Calculated properties

Q: What does a mean-field microkinetic model on r2SCAN+rVV10//rev-vdW-DF2 (worse than guessing on published processes) give for the CpNi(allyl)/O2 thermal ALD process for Ni on a Ni(111) surface (doses: 10 Pa for 2 s then 100 Pa for 10 s, with 5 s purges) (remark: this model missed its lab check; the growth of metal is probably false, as such processes give oxides; the model has no sink for the precursor's carbon, so any that stays limits growth; saturation is unsure, as dense layers rebuild the surface; no growth of Ni, with solid NiO favoured; that may be false, as this functional puts deposition too far uphill)?
A: The net Ni growth per cycle (200 °C) is 0.00 atoms/nm².